{"formula": "N2Se2Sr5", "sg": "No. 12", "xc": "r2SCAN+rVV10", "E_hull [meV/atom]": 67, "E_coh per atom [eV atom⁻¹]": 4.15, "ρ [g/cc]": 4.42}
{"formula": "NaO5PtS", "sg": "No. 15", "xc": "r2SCAN", "E_hull [meV/atom]": 73, "E_coh per atom [eV atom⁻¹]": 4.30, "ρ [g/cc]": 5.15, "E_coh (SOC) [eV atom⁻¹]": 4.23}